Relaxed structures from a DFT study of a Si vacancy near the interface of SiO2 on the polar faces of 4H-SiC (model 4)

They can include metastable forms and reference structures, such as a clean host or a free molecule. Learned potentials proposed many of the starting structures, and made any amorphous part.

A periodic cell (C184H16O124Si235, charge -1, net moment 3 μB), relaxed in HSE06:
559
Lattice="10.6704 11.089 0 -11.524 11.089 0 -0.2095 -0.4619 25.8273" pbc="T T T"
C -0.884 9.211 0.565
C -1.309 20.3 0.566
C 0.76 3.329 0.728
C -2.215 4.123 0.661
C -3.923 9.96 0.682
C 7.175 9.96 0.678
C -9.88 11.481 0.733
C 1.217 11.481 0.728
C -1.79 12.212 0.73
C 9.31 12.212 0.735
C -4.816 13.007 0.704
C 6.282 13.008 0.7
C 0.334 14.421 0.724
C -2.642 15.212 0.661
C 2.947 5.531 0.792
C -0.044 6.28 0.774
C -3.051 7.03 0.81
C -6.028 7.734 0.847
C 5.069 7.735 0.844
C -8.913 8.562 0.779
C 2.184 8.561 0.772
C -6.917 10.664 0.764
C 4.18 10.664 0.758
C -7.756 13.661 0.85
C 3.342 13.662 0.848
C -5.603 15.803 0.824
C 5.494 15.802 0.824
C 2.518 16.621 0.798
C -0.469 17.371 0.781
C -3.478 18.119 0.81
Si 1.681 6.788 1.321
Si -1.327 7.52 1.329
Si 0.805 9.744 1.329
Si -2.179 10.457 1.269
Si 8.916 10.457 1.269
Si -5.207 11.239 1.272
Si 5.891 11.238 1.268
Si -3.075 13.462 1.313
Si 8.021 13.462 1.315
Si 1.254 17.878 1.327
Si -1.755 18.609 1.329
Si 0.377 20.833 1.329
Si 0.348 1.608 1.364
Si 2.478 3.817 1.375
Si -0.505 4.572 1.359
Si -3.472 5.304 1.395
Si 4.644 6.005 1.383
Si -4.326 8.239 1.4
Si 6.768 8.24 1.4
Si -8.176 11.929 1.397
Si 2.921 11.929 1.399
Si -0.08 12.697 1.359
Si 2.051 14.903 1.377
Si -0.931 15.659 1.359
Si -3.899 16.393 1.395
Si 4.218 17.092 1.383
Si -7.256 8.969 1.537
Si 3.839 8.97 1.537
Si -6.08 14.146 1.537
Si 5.017 14.144 1.538
C 0.364 1.599 3.249
C -0.495 4.558 3.248
C 1.663 6.788 3.222
C -1.332 7.525 3.232
C 0.795 9.725 3.224
C -2.186 10.46 3.191
C 8.913 10.46 3.19
C -5.173 11.217 3.206
C 5.928 11.217 3.193
C -0.067 12.69 3.236
C -3.054 13.439 3.223
C 8.044 13.439 3.223
C -0.921 15.648 3.249
C 1.237 17.88 3.236
C -1.758 18.614 3.232
C 0.369 20.813 3.228
C 2.49 3.812 3.27
C -3.472 5.294 3.279
C 4.657 6.017 3.279
C -4.32 8.257 3.28
C 6.776 8.257 3.28
C -8.169 11.934 3.282
C 2.929 11.934 3.278
C 2.064 14.901 3.271
C -3.899 16.383 3.279
C 4.23 17.105 3.28
C -7.286 8.985 3.367
C 3.81 8.986 3.362
C -6.047 14.149 3.367
C 5.051 14.148 3.367
Si 9.322 12.192 3.85
Si 0.783 3.326 3.881
Si -2.192 4.061 3.886
Si 2.931 5.546 3.879
Si -0.047 6.294 3.861
Si -3.032 7.025 3.885
Si -6.009 7.74 3.927
Si 5.083 7.746 3.93
Si 2.078 8.509 3.906
Si -0.908 9.24 3.864
Si -3.891 9.986 3.859
Si 7.2 9.987 3.861
Si -6.865 10.726 3.906
Si 4.221 10.723 3.917
Si 1.222 11.443 3.886
Si -9.882 11.451 3.878
Si -1.77 12.192 3.852
Si -4.742 12.922 3.896
Si 6.352 12.916 3.9
Si -7.765 13.663 3.923
Si 3.332 13.655 3.928
Si 0.356 14.408 3.884
Si -2.618 15.15 3.885
Si -5.599 15.888 3.925
Si 5.5 15.884 3.926
Si 2.506 16.628 3.878
Si -0.479 17.38 3.859
Si -3.462 18.115 3.885
Si 1.65 19.587 3.897
Si -1.34 20.329 3.861
C 2.034 8.355 5.729
C 4.378 10.766 5.739
C 1.107 11.559 5.713
C -1.786 12.191 5.75
C 9.326 12.192 5.748
C 0.787 3.32 5.763
C -2.19 4.055 5.771
C 2.939 5.532 5.763
C -0.067 6.277 5.752
C -3.043 7.019 5.771
C 5.082 7.749 5.798
C -6.02 7.753 5.797
C -0.921 9.241 5.752
C -3.898 9.984 5.756
C 7.216 9.978 5.757
C -6.872 10.722 5.785
C -9.877 11.453 5.764
C -4.747 12.925 5.783
C 6.362 12.935 5.785
C -7.747 13.661 5.793
C 3.351 13.671 5.795
C 0.361 14.421 5.765
C -2.616 15.143 5.77
C -5.594 15.885 5.796
C 5.501 15.889 5.796
C 2.506 16.634 5.762
C -0.483 17.377 5.75
C -3.464 18.106 5.771
C 1.648 19.591 5.775
C -1.334 20.332 5.751
Si 2.066 2.095 6.399
Si -0.915 2.823 6.4
Si 1.223 5.052 6.378
Si -1.762 5.78 6.39
Si -4.746 6.522 6.415
Si 3.361 7.278 6.402
Si 0.365 8.018 6.396
Si -2.618 8.749 6.388
Si -5.595 9.486 6.411
Si 5.494 9.483 6.417
Si -8.587 10.229 6.397
Si -0.484 10.959 6.391
Si 10.607 10.967 6.386
Si -3.471 11.698 6.409
Si 7.626 11.696 6.408
Si -6.453 12.438 6.419
Si 4.636 12.437 6.426
Si 1.649 13.172 6.404
Si -1.337 13.907 6.399
Si -4.315 14.65 6.415
Si 6.783 14.652 6.416
Si -7.311 15.392 6.396
Si 3.785 15.394 6.397
Si 0.794 16.138 6.38
Si -2.187 16.87 6.389
Si -5.174 17.612 6.415
Si 2.934 18.354 6.398
Si -0.06 19.098 6.391
Si -3.041 19.837 6.388
C -0.057 -0.116 8.28
C 2.073 2.102 8.283
C -0.912 2.82 8.305
C -3.885 3.564 8.312
C 1.224 5.044 8.264
C -1.767 5.778 8.281
C -4.759 6.522 8.298
C 6.34 6.52 8.298
C -7.736 7.264 8.283
C 3.365 7.256 8.284
C 0.359 8.006 8.285
C -2.623 8.747 8.282
C 8.48 8.746 8.282
C -5.596 9.486 8.31
C 5.51 9.482 8.313
C -8.585 10.23 8.286
C -0.491 10.972 8.281
C -3.471 11.698 8.307
C 7.63 11.698 8.307
C -6.449 12.433 8.311
C 4.654 12.441 8.314
C 1.647 13.199 8.285
C -1.338 13.909 8.305
C -4.313 14.65 8.311
C -7.304 15.386 8.274
C 3.792 15.391 8.275
C 0.797 16.137 8.264
C -2.192 16.868 8.281
C -0.06 19.098 8.283
C 2.516 10.229 8.429
Si -1.344 1.096 8.939
Si 0.793 3.336 8.915
Si -2.179 4.06 8.935
Si -5.179 4.79 8.911
Si 2.937 5.528 8.878
Si -0.055 6.272 8.883
Si -3.052 7.015 8.891
Si -6.035 7.761 8.92
Si 5.061 7.763 8.92
Si -9.013 8.499 8.893
Si 2.085 8.502 8.868
Si -0.914 9.253 8.893
Si -3.887 9.979 8.937
Si 7.21 9.977 8.937
Si -6.881 10.709 8.939
Si 4.218 10.71 8.922
Si -9.868 11.47 8.891
Si 1.233 11.467 8.868
Si -1.768 12.182 8.938
Si -4.743 12.93 8.942
Si 6.353 12.931 8.942
Si -7.736 13.67 8.896
Si 3.361 13.667 8.896
Si 0.369 14.421 8.914
Si -2.603 15.146 8.933
Si -5.606 15.88 8.91
Si 2.509 16.615 8.879
Si -0.482 17.359 8.884
Si -3.479 18.104 8.891
Si -1.342 20.341 8.894
C 2.94 5.509 10.746
C 2.513 16.601 10.746
C -1.348 1.091 10.847
C 0.793 3.34 10.813
C -2.172 4.064 10.84
C -5.185 4.784 10.795
C -0.051 6.267 10.757
C -3.059 7.013 10.76
C -6.039 7.764 10.815
C 5.059 7.763 10.815
C -9.013 8.496 10.77
C 2.082 8.487 10.769
C -0.912 9.257 10.772
C -3.887 9.981 10.841
C 7.214 9.981 10.842
C -6.883 10.703 10.847
C -9.86 11.482 10.761
C 1.231 11.489 10.76
C -1.778 12.181 10.847
C -4.743 12.932 10.84
C 6.358 12.933 10.841
C -7.731 13.663 10.765
C 3.367 13.665 10.766
C 0.365 14.432 10.813
C -2.6 15.153 10.839
C -5.612 15.873 10.794
C -0.477 17.359 10.756
C -3.485 18.102 10.76
C -1.336 20.347 10.772
C 4.225 10.707 10.851
Si 1.669 6.748 11.346
Si -1.332 7.513 11.32
Si 0.816 9.757 11.344
Si 1.242 17.837 11.346
Si -1.761 18.602 11.32
Si 0.368 1.607 11.407
Si 2.525 3.787 11.409
Si -3.483 5.288 11.411
Si -6.471 6.025 11.39
Si 4.625 6.027 11.389
Si -4.32 8.252 11.426
Si 6.776 8.253 11.426
Si -10.285 9.756 11.352
Si -8.156 11.969 11.429
Si 2.941 11.966 11.423
Si -0.058 12.696 11.407
Si -6.054 14.148 11.44
Si 5.044 14.146 11.44
Si 2.098 14.873 11.409
Si -3.91 16.377 11.41
Si -2.611 2.346 11.488
Si -0.468 4.584 11.492
Si -7.336 8.975 11.479
Si 3.759 8.978 11.472
Si -2.18 10.446 11.515
Si 8.916 10.446 11.516
Si -5.17 11.208 11.478
Si 5.929 11.209 11.481
Si -3.038 13.434 11.487
Si -0.895 15.673 11.491
C -1.342 7.51 13.136
C -1.768 18.6 13.136
C 1.705 6.691 13.188
C -10.243 9.806 13.193
C 0.853 9.806 13.189
C 1.278 17.783 13.186
C 0.354 1.613 13.265
C 2.644 3.66 13.311
C -3.523 5.275 13.293
C -6.492 6.029 13.26
C 4.605 6.029 13.26
C -4.315 8.244 13.317
C 6.783 8.244 13.318
C -8.117 12.127 13.347
C 2.98 12.128 13.345
C -0.076 12.704 13.265
C 2.217 14.75 13.311
C -3.95 16.364 13.293
C -2.628 2.36 13.412
C -5.173 11.211 13.379
C 5.929 11.212 13.383
C -3.057 13.449 13.411
C -6.215 14.099 13.357
C 4.883 14.099 13.358
C -0.439 4.611 13.496
C -7.361 8.975 13.453
C 3.736 8.975 13.452
C -2.173 10.412 13.543
C 8.926 10.412 13.545
C -0.866 15.701 13.496
Si -2.991 7.015 13.81
C -7.742 13.664 13.771
C 3.355 13.663 13.771
Si -3.419 18.104 13.81
Si -5.278 4.773 13.882
Si 2.938 5.457 13.863
Si 0.009 6.481 13.922
Si -6.006 7.707 13.92
Si 5.089 7.708 13.918
Si 1.906 8.426 13.909
Si -0.738 9.105 13.925
Si -9.85 11.513 13.859
Si 1.247 11.513 13.855
Si -5.705 15.863 13.882
Si 2.512 16.546 13.863
Si -0.418 17.57 13.92
Si 1.479 19.514 13.913
Si -1.167 20.194 13.927
Si -1.313 1.107 13.994
Si 0.867 3.285 13.953
Si -2.224 4.116 14.013
Si -6.907 10.756 13.964
Si 4.191 10.756 13.961
Si -1.74 12.197 13.994
Si -4.791 12.951 14.001
Si 6.307 12.951 14.002
Si 0.44 14.373 13.953
Si -2.652 15.205 14.012
Si -3.959 9.937 14.058
Si 7.138 9.937 14.06
H -7.76 13.678 14.862
H 3.336 13.678 14.862
C 0.389 8.015 15.132
C -0.038 19.103 15.133
O -2.658 6.98 15.422
O -3.082 18.068 15.422
O -5.441 4.897 15.511
O 2.815 5.425 15.497
O -5.732 7.499 15.536
O 5.365 7.498 15.535
O -10.023 11.536 15.507
O 1.072 11.536 15.505
O -5.866 15.984 15.511
O 2.387 16.52 15.496
O -1.037 1.209 15.627
O 0.888 3.017 15.597
O -2.481 4.355 15.638
O -6.856 10.669 15.607
O 4.243 10.669 15.606
O -1.466 12.299 15.626
O -4.604 13.008 15.633
O 6.497 13.012 15.634
O 0.46 14.107 15.598
O -2.908 15.444 15.637
O -4.346 9.857 15.685
O 6.753 9.855 15.688
Si 0.472 1.537 16.161
H 0.395 8.076 16.212
Si 0.044 12.626 16.159
H -0.034 19.161 16.214
Si -2.64 5.749 16.477
Si -5.49 6.201 16.488
Si 5.607 6.201 16.487
Si -3.067 16.837 16.476
Si -5.661 10.207 16.605
Si 5.436 10.207 16.605
Si 2.896 5.49 17.102
Si 2.469 16.58 17.102
Si -4.812 12.929 17.227
Si 6.287 12.93 17.228
O -4.055 6.022 17.277
O -4.482 17.111 17.276
O -1.32 5.75 17.398
O -1.746 16.839 17.396
O 1.442 6.092 17.523
O -6.794 6.26 17.454
O 4.303 6.257 17.454
O 1.016 17.182 17.524
O -5.284 11.439 17.567
O 5.814 11.44 17.566
O -6.015 13.942 17.57
O 5.085 13.944 17.572
O 0.139 12.544 17.749
O 0.567 1.456 17.75
O -6.25 9.199 17.756
O 4.848 9.2 17.756
O 3.193 4.109 17.893
O 2.768 15.199 17.891
Si -0.024 6.213 18.223
O -3.527 13.107 18.212
O 7.572 13.107 18.213
Si -0.451 17.302 18.223
O -0.344 7.769 18.559
Si -7.06 14.52 18.646
Si 4.039 14.522 18.646
O -0.772 18.858 18.557
O -0.598 10.384 19.127
O -1.025 21.474 19.127
Si 0.237 0.877 19.214
Si -0.19 11.965 19.213
Si -6.529 9.619 19.31
Si 4.569 9.62 19.31
O 0.044 5.252 19.545
O -7.593 10.827 19.478
O 3.505 10.828 19.478
O -7.777 13.377 19.485
O 3.32 13.379 19.484
O -0.385 16.342 19.544
Si -0.024 8.954 19.608
Si -0.451 20.044 19.606
O -6.128 15.398 19.664
O 4.969 15.4 19.665
O -0.992 1.767 19.798
O -9.523 9.009 19.754
O 1.575 9.008 19.755
O -1.42 12.854 19.797
Si -3.039 13.048 19.771
Si 8.059 13.049 19.772
O -5.148 9.979 20.009
O 5.95 9.981 20.009
O -9.941 12.035 20.114
O 1.156 12.036 20.112
O 2.244 6.47 20.232
O -7.084 8.364 20.178
O 4.015 8.364 20.178
Si -8.323 12.067 20.199
Si 2.774 12.069 20.198
O 1.815 17.56 20.232
O -3.182 3.368 20.38
O -3.61 14.456 20.379
Si -8.58 8.022 20.618
Si 2.519 8.022 20.619
O -3.587 11.843 20.721
O 7.513 11.843 20.722
Si 1.074 5.464 20.756
Si -5.085 14.981 20.845
Si 6.013 14.982 20.846
Si 0.645 16.552 20.755
O 8.246 9.279 20.949
O -2.852 9.28 20.95
O -0.535 8.494 21.073
Si -4.047 10.339 21.091
Si 7.051 10.339 21.091
O -0.962 19.582 21.072
O 1.786 4.162 21.406
O 1.359 15.252 21.405
O -5.725 13.7 21.588
O 5.372 13.701 21.587
O -2.524 6.76 21.74
O -2.949 17.847 21.739
Si -1.945 8.268 21.807
O -7.883 12.193 21.764
O 3.213 12.196 21.763
Si -2.372 19.356 21.805
O -4.543 5.147 21.856
O -4.971 16.235 21.854
O 0.381 6.19 22.024
O -0.047 17.279 22.023
O -8.961 8.211 22.196
O 2.138 8.21 22.197
Si -6.954 13.273 22.52
Si 4.144 13.274 22.52
O -4.563 10.065 22.608
O 6.537 10.066 22.607
Si -3.612 6.109 22.753
Si -4.04 17.196 22.751
Si 2.428 4.374 22.898
O -7.74 14.626 22.931
O 3.359 14.628 22.929
Si 2.002 15.464 22.897
Si 1.376 7.029 23.023
Si 0.949 18.117 23.02
O 2.588 5.952 23.299
O 2.163 17.042 23.296
O -4.47 7.379 23.375
O 6.627 7.378 23.371
O -1.9 8.576 23.408
O -2.324 19.662 23.407
Si -4.861 8.943 23.746
Si 6.236 8.942 23.744
O -2.875 5.175 23.895
O -6.324 12.665 23.89
O 4.773 12.668 23.89
O -3.303 16.262 23.894
O -6.465 9.033 23.972
O 4.633 9.034 23.969
O 0.974 1.425 24.135
O -0.979 3.267 24.113
O 1.477 3.906 24.087
O -0.015 10.062 24.093
O 0.549 12.516 24.132
O -3.872 13.642 24.073
O 7.224 13.646 24.07
O -1.405 14.358 24.111
O 1.05 14.999 24.086
O -0.44 21.149 24.095
O 0.329 7.472 24.172
O -8.557 10.746 24.171
O 2.539 10.745 24.166
O -0.095 18.56 24.173
Si -0.72 8.684 24.528
Si -1.146 19.771 24.527
Si -2.45 3.739 24.598
Si -2.876 14.827 24.597
Si 0.466 2.846 24.712
Si -10.054 11.095 24.708
Si 1.044 11.095 24.706
Si 0.041 13.936 24.709
Si -7.636 9.626 24.905
Si 3.461 9.626 24.903
Si -5.256 13.376 24.883
Si 5.841 13.379 24.882
O -4.071 9.449 25.067
O 7.032 9.441 25.064
O -8.649 8.335 25.235
O 2.447 8.335 25.228
O -5.779 14.931 25.25
O 5.318 14.934 25.249
H 2.777 5.073 25.53
H -0.262 5.806 25.508
H -3.3 6.562 25.548
H -1.995 11.76 25.458
H 9.11 11.765 25.464
H 2.341 16.167 25.536
H -0.679 16.897 25.514
H -3.726 17.651 25.547
H -6.299 7.282 25.583
H 4.8 7.282 25.58
H -7.897 13.209 25.585
H 3.2 13.211 25.584
